Simulation summary

Within r2SCAN, As2 Ca1 Cu1 Pd1 [I-4m2] is found to have a lightness (L*) of 73, a CIELAB a* (+ red, − green) of 2, a CIE b* of 3 and a C* value in CIELAB color space of 3.

Ag1 Ce2 S4 [Fdd2] was studied in r2SCAN, where its magnetic moment on the cerium atom equals 0.59 μ_B.